Calculated properties

According to r2SCAN + spin-orbit coupling, Li3As in P6_3/mmc, hexagonal (remark: The undoped crystal's own electrons and holes change the coefficient by 10 μV/K or more up to 10¹⁸ per cm³ at 900 K, and the second set's often at heavier doping and lower temperature too. Those values hang on the gap, and on giving electrons and holes the same relaxation time. r2SCAN usually makes a gap too narrow. HSE06 gives these bands a gap of 1.08 eV) has a undoped carriers of each sign (600 K) of 3.5e+15 per cm³ and a undoped carriers of each sign (900 K) of 1.6e+17 per cm³.